{"formula": "pristine rutile TiO2(110)", "case": "etch step *OH + *OH → *O + H2O(g) (H2O forming from OH and a neighbouring OH; once the site has reacted with 2 HF), 1.15 nm² cell", "xc": "HSE06-D3(BJ)//r2SCAN+rVV10", "remark": "not checked against measurements; a better way to the gas may need less; sensitive to the slab's thickness; the initial surface may have a lower form", "maximum energy climb along the path through desorption, from any state to a later one [eV]": 2.14}
{"formula": "hydroxylated hexagonal La2O3(0001), with 10.0 OH per nm²", "case": "etch step *La + *OH + HBr(g) → *La-Br + H2O(g) (HBr turning OH into H2O), 1.20 nm² cell", "xc": "HSE06-D3(BJ)//r2SCAN+rVV10", "remark": "not checked against measurements; a better way to the gas may need less; a higher saddle may lie on the way; a lower path may exist; the saddle covers only a later part of the step; the saddle may be that of another motion; the surface has many forms, and lower ones may exist; the surface is metastable, as it has a lower form", "maximum energy climb along the path through desorption, from any state to a later one [eV]": 0.93}
{"formula": "H-covered Si(001)-2×1", "case": "reaction SiH3(g) + H* → SiH4(g) (abstraction by a radical) at a surface Ge atom next to Si, 2.36 nm² cell", "xc": "HSE06-D3(BJ)//r2SCAN+rVV10", "remark": "r2SCAN+rVV10 missed its lab check on barriers; no saddle was found", "overall barrier height, largest energy difference between any state and a later, higher one, counting desorption [eV]": 0.33}
{"formula": "inward hopping of O at the Ir (111) facet", "case": "the most weakly bound atom of an adsorbed layer of 5.2 O atoms/nm² (3 per cell), with the others left on the surface, from its most stable site on the surface to that up to 2.15 Å deep", "xc": "RPBE on rescaled rev-vdW-DF2 geometries", "remark": "not checked against measurements", "ZPE-uncorrected overall barrier [eV]": 3.11}
{"formula": "4H-SiC(0001), with one H on each top Si atom", "case": "etch step (*C)3SiH + OH(g) → (*C)3Si• + H2O(g) (OH• taking H), 0.98 nm² cell", "xc": "HSE06-D3(BJ)//r2SCAN+rVV10", "remark": "this method missed its lab check on barriers; a lower path may exist; no saddle was found; on the hexagonally stacked one of this polytype's two terraces; semilocal DFT tends to lower or remove radicals' barriers", "overall activation barrier including desorption (largest uphill energy difference from any state to a later one) [eV]": 0.17}
{"formula": "Pt(111) with 3.7 Br per nm² on its terrace", "case": "etch step *PtBr + *Br → PtBr2(g) (the Pt is an adatom, and takes Br from the terrace), 1.07 nm² cell", "xc": "rev-vdW-DF2//r2SCAN+rVV10", "remark": "not checked against measurements; its electronic state is in doubt; other bonds change too; the open-shell product is less sure; the saddle may be that of another motion", "maximum energy climb along the path through desorption, from any state to a later one [eV]": 3.37}
{"formula": "β-Si3N4 (0001) surface with NH2 and NH densities of 6.0 and 6.0 nm⁻², respectively", "case": "reaction N-H* + SiMe3(NEt2) → N-SiMe3* + HNEt2 (first ligand exchange), 1.50 nm² cell", "xc": "HSE06-D3(BJ)//r2SCAN+rVV10", "remark": "r2SCAN+rVV10 missed its lab check on barriers; a higher saddle may lie on the way; includes a rearrangement after desorption", "overall barrier height, largest energy difference between any state and a later, higher one, counting desorption [eV]": 1.80}
{"formula": "fluorinated monoclinic HfO2(001), with 7.6 bridging F per nm²", "case": "etch step *HfF2 + *O + HF(g) + HF(g) → *HfF2-F + *O-H + HF(g) (HF splitting its H-F bond over HfF2 and O, with a second HF as the proton's relay), 1.06 nm² cell", "xc": "RPBE//r2SCAN+rVV10", "remark": "not checked against measurements; no saddle was found; the barrier from the intact adsorbed state is unknown; the surface is metastable, as it has a lower form", "maximum energy climb along the path through desorption, from any state to a later one [eV]": 0.33}
{"formula": "Nb(110) with 0.8×10¹⁴ Cl/cm² on its terrace", "case": "etch step *NbOCl + *Cl → NbOCl2(g) (the Nb is an adatom, and takes Cl from the terrace), 1.23 nm² cell", "xc": "r2SCAN+rVV10", "remark": "not checked against measurements; the open-shell product is less sure; the saddle may be that of another motion", "maximum energy climb along the path through desorption, from any state to a later one [eV]": 5.98}
{"formula": "inward diffusion of N at the ferromagnetic Co(0001) surface", "case": "2.1 N atoms/nm², from its most stable site on the surface to that up to 2.15 Å deep", "xc": "BEEF-vdW on rescaled rev-vdW-DF2 geometries", "ZPE-uncorrected overall barrier [eV]": 1.54}
{"formula": "Mo(110) with 3.6×10¹⁴ I/cm² on its terrace", "case": "etch step *MoI2 + *I → MoI3(g) (the Mo is an adatom, and takes I from the terrace), 1.12 nm² cell", "xc": "rev-vdW-DF2//r2SCAN+rVV10", "remark": "not checked against measurements; a higher saddle may lie on the way; another form of the site takes a further ligand with no barrier; the open-shell product is less sure", "maximum energy climb along the path through desorption, from any state to a later one [eV]": 6.74}
{"formula": "Si(100)-(2×1), with one Cl on each dimer atom", "case": "etch step (*Si)2(*SiCl)Si• + CF3I(g) → (*Si)2(*SiCl)SiI + CF3(g) (the dangling bond taking I from CF3I), 1.18 nm² cell", "xc": "HSE06-D3(BJ)//r2SCAN+rVV10", "remark": "this method missed its lab check on barriers; no saddle was found; semilocal DFT tends to lower or remove radicals' barriers", "overall activation barrier including desorption (largest uphill energy difference from any state to a later one) [eV]": 0.11}
{"formula": "outdiffusion of atomic fluorine at the aluminum/rhodium-terminated RhAl(110) surface", "case": "1.3 F atoms/nm², from its most stable site 2.15 to 4.3 Å deep to that on the surface", "xc": "BEEF-vdW on rescaled rev-vdW-DF2 geometries", "remark": "not checked against measurements", "ZPE-uncorrected overall barrier [eV]": 0.38}
{"formula": "inward hopping of H at the Cu (100) facet", "case": "1.7 H atoms/nm², from its most stable site up to 2.15 Å deep to that 2.15 to 4.3 Å deep", "xc": "r2SCAN+rVV10 on rescaled rev-vdW-DF2 geometries", "ZPE-uncorrected overall barrier [eV]": 0.27}
{"formula": "inward diffusion of O at the Ru/Si-terminated CsCl-type RuSi(110) surface", "case": "1.4 O atoms/nm², from its most stable site on the surface to that up to 2.15 Å deep", "xc": "rev-vdW-DF2", "remark": "not checked against measurements", "ZPE-uncorrected overall barrier [eV]": 3.28, "ΔE_ZPE (transition state minus initial state) [eV]": -0.01, "kinetic prefactor (300 °C) [s⁻¹]": 5.2e+12}
{"formula": "inward diffusive transport of H at the mixed Al–Ir termination of IrAl(110)", "case": "the most weakly bound atom of an adsorbed layer of 9.8 H atoms/nm² (5 per cell), with the others left on the surface, from its most stable site up to 2.15 Å deep to that 2.15 to 4.3 Å deep", "xc": "BEEF-vdW on rescaled rev-vdW-DF2 geometries", "remark": "not checked against measurements", "ZPE-uncorrected overall barrier [eV]": 0.72}